According to DFT (r2SCAN), Ta at the Σ11 (113)[1-10] symmetric tilt grain boundary in fcc Ir (substituting for Ir, 2.72 solute atoms per nm²) has a minimum Ta–Ir separation of 2.70 Å, a Bader partial charge on the Ta solute of 1.77 e and a solute-induced expansion normal to the boundary (relative to the clean boundary) of 0.05 Å.